Simulation summary

RuSr3O5 [#71]
functional: DFT (r2SCAN)
net magnetic moment: 0.12 μB per atom

KZnSb [P-6m2], In substituting for Zn, 1 in 8
functional: DFT (r2SCAN)
lattice constant a: 4.555 Å
lattice constant c: 5.384 Å
mean distance from the doped site to its 3 nearest neighbours: 2.771 Å
change in volume per atom: 2.311 %